Simulation summary

We ran LAK with a full core hole on r2SCAN geometries on an O atom (of a hydroxyl; neighbours Zn at 1.98 Å (which has 4 O), Zn at 2.07 Å (5 O), Zn at 2.40 Å (5 O); H at 0.977 Å; 0.98 Å from the defect) at interstitial H (charge +1; as a hydroxyl; nearest metals Zn at 2.4 Å, Zn at 2.5 Å, Zn at 2.6 Å, Zn at 2.8 Å and Zn at 2.8 Å) in amorphous Ga-Zn oxide (Ga:Zn = 1:5) (1 eV broadening, energy scale calibrated to ZnO's measured peak) (remark: such values missed their lab check; a learned potential made the glass) and found that its rising-edge energy at 0.25 Mb in the O K-edge absorption spectrum is 533.36 eV, its spectral centroid Ec of the oxygen K-edge absorption in the range 528 to 548 eV is 539.48 eV, its location of the 1st of 3 maxima in the O K-edge absorption cross-section is 535.8 eV, its O K-edge absorption peak energy (2nd of 3 peaks) is 543.0 eV and its O K-edge photoabsorption peak location (no. 3 of 3) is 546.8 eV.
We ran ωB97M-V/SMD//B3LYP-D4 with no outer waters on the aqueous [Cu(NH3)4(H2O)]³⁺ ion (sq. pyramidal, singlet) and found that its minimum WBI(Cu–N_ammine) is 0.35, its highest Cu-NH3 Wiberg bond index is 0.36 and its Wiberg bond index (WBI) of the Cu–water bond is 0.06.
When the Al_Ti–V_O complex in antiferrodistortive strontium titanium trioxide (charge +2, spin 1/2, on the O site with 4 Sr and 2 Ti at a mean 2.49 Å, about C1 symmetry, nucleus: Sr with 11 O at 2.63 to 2.88 Å, 2.78 Å from the atom with the most spin, mean of 2 alike) is calculated with r2SCAN on HSE06 geometries (remark: some of the distortion may be the host's own), the ⁸⁷Sr QCC (eQV_zz/h) is 16.5 MHz and the Voronoi spin population of the atom is 0.000 electrons.
When a C atom (in C3H10HfNO2; bonded to 3 H and N) of the adsorbed product of the step O-Hf(NEtMe)2(OH)* + H2O → O-Hf(NEtMe)(OH)2* + HNEtMe (earlier: Hf(NEtMe)4 binds at O-H and loses NEtMe as HNEtMe, then H2O replaces the grafted group's NEtMe with OH, releasing HNEtMe) on SiO2(101) (α-cristobalite, single SiOH: 4.9 nm⁻²) (θ = 0.61 nm⁻²) is calculated with HSE06 ΔSCF on r2SCAN+rVV10 geometries (remark: not checked against measurements; the product may have lower forms), the carbon 1s core-electron binding-energy shift relative to C bonded to 3 H and N in gaseous Hf(NEtMe)4, averaged over 4 such atoms is 0.46 eV.
We ran r2SCAN on HSE06 geometries on the Mg_Hf–Ta_Hf complex in ferroelectric orthorhombic hafnium(IV) oxide (charge state 0, total spin 1/2, approximate point group C1) (remark: this charge is never the stable one; the electron may be partly the host's own) and found that its net unpaired spin on all hafnium atoms combined is -0.03 electrons, its net unpaired spin on all magnesium atoms combined is -0.01 electrons, its net unpaired spin on all oxygen atoms combined is 1.03 electrons and its net unpaired spin on all tantalum atoms combined is 0.00 electrons.
When a surface Zr atom (bonded to 6 O, and to C of the adsorbate; 1.8 Å below the adsorbate-free surface's top heavy atom) beside intact adsorbed AlEt3 on (-111)-oriented monoclinic ZrO2 after surface hydroxylation (4.5 × 10¹⁴ OH/cm² in bridging sites) (θ = 0.75 nm⁻²) is calculated with r2SCAN+rVV10 (remark: a bond of the surface opens), the Zr-O bond length (min) is 2.07 Å, the max. Zr-O bond distance is 2.18 Å and the substrate–adsorbate bond distance d(Zr–C) is 2.88 Å.
When a Ga_Sb center in zincblende gallium(III) antimonide (F-43m) (total spin moment of 1 μB in the -1 charge state and 0 μB in the -2 charge state) is calculated with HISS (remark: such values missed their lab check), the vertical PL energy, conduction band electron captured by the defect at q = -1 is 0.61 eV and the vertical photoionization energy for hole emission from charge state -1 is 0.47 eV.
We ran rev-vdW-DF2 on the reaction tmm* → CH2C(CH)CH2* + H* on Al-terminated NiAl(100) (tmm: trimethylenemethane) (remark: not checked against measurements) and found that its ΔrE for separately adsorbed species is -0.15 eV.